compound & space group & system & functional & computed band gap [eV] \\
\hline
Ti₅In₂Bi(100) & No. 139 & 10.4 Å film & GGA-PBEsol & 0.00 \\
SrScAs(100) & No. 139 & 6.6 Å film & HSE & 0.00 \\
Ba₃As(112̄0) & No. 166 & 4.6 Å film & MS-PBEl & 0.00 \\
GdCu & Pm-3m & (110) surface, 12.2 Å film & HSE & 0.00 \\